OH-functionalized amorphous SiO2 at 4.1 OH/nm², etch step (*O)Si(OH)3 + H2O(g) → *OH + Si(OH)4(g) (H2O breaking the last Si-O back bond; once the site has reacted with 2 H2O), at the Si atom initially coordinated to four O atoms at 1.61, 1.61, 1.63 and 1.65 Å, breaking the 1.63 Å bond, 1.45 nm² supercell by HSE06-D3(BJ)//r2SCAN+rVV10 (remark: one patch of a glass that a learned potential made; one site of one small amorphous model; the surface is metastable, as it has a lower form) → calculated band gap of the thin slab before the reaction step, including surface states 7.34 eV, position of the slab's highest filled level prior to reaction, with the vacuum level set to zero -8.98 eV, vacuum-aligned LUMO level of the starting slab -1.64 eV, calculated thin-slab band gap including surface states after the reaction step and removal of any gaseous product 7.30 eV, slab HOMO energy vs. vacuum after reaction, with any gas-phase product removed -9.11 eV, slab LUMO energy vs. vacuum after reaction, with any gas-phase product removed -1.81 eV